Simulation summary

trigonal Hf2S10SnZr2 [P-3m1], point defect Sn_Zr^{0}, calculated in a cell of 45 atoms by HSE06@PBE => calculated energy gap between occupied and unoccupied states 1.219 eV
CuSe [Pmmn], sheet, 1 layer by PBE+D3(BJ) => ΔEf 0.1 eV per atom
trigonal PtS2 (platinum disulfide) [P-3m1], nanosheet, 1 monolayer by rSCAN => CBM depth below vacuum 4.7 eV
rhombohedral ordered Hf0.5Zr0.5Se2(11-20) surface [R-3m], 5.0 Å thick film by MACE-MPA-0 (machine-learned potential) => surface energy σ 0.0 J/m²
orthorhombic ordered Sn0.5Ge0.5O2(0 1 0) surface [Cmmm], 13.1 Å thick film by WC => CBM depth below vacuum 6.5 eV
scotlandite (lead sulfite), (0 1 0) facet, 8.0 Å thick film by PBEsol => CBM depth below vacuum 3.5 eV
rhombohedral ordered Sc0.75Al0.25N(11-20) surface [R-3m], 4.7 Å thick film by PBEsol => work function 3.5 eV
orthorhombic ordered Ag2S0.5Se0.5 [Amm2], point defect Cu_i^{0}, 24-atom cell, chemical potentials of the pure elements by PBE => formation energy 0.9 eV
Ni (nickel), (001) thin film, ~9 Å thick, outermost Ni replaced by Fe by PBE => work function 4.4 eV
cubic Co2S4Zn [Fd-3m], point defect F_i^{0}, 28-atom cell, chemical potentials of the pure elements by PBEsol => formation energy 0.1 eV
trigonal GeMg4O8Si [P3m1], point defect V_O^{0} (site 2 of 4), calculated in a cell of 28 atoms by PBEsol => calculated widest band gap in the vicinity of the Fermi level 2.141 eV, calculated energy gap between occupied and unoccupied states 2.141 eV
rhombohedral Na2NbO6Ta [R3] by r2SCAN+D3(BJ) => shear modulus (VRH average) 46.22 GPa, Hill-averaged Young's modulus 119.0 GPa, maximum zone-centre vibrational frequency of the computational cell 801.3 cm-1, mixing enthalpy with respect to R-3 NaNbO3 and R-3 NaTaO3 1.170 meV per atom, Poisson's ratio (Hill) 0.287, vL (polycrystal) 5.314 km/s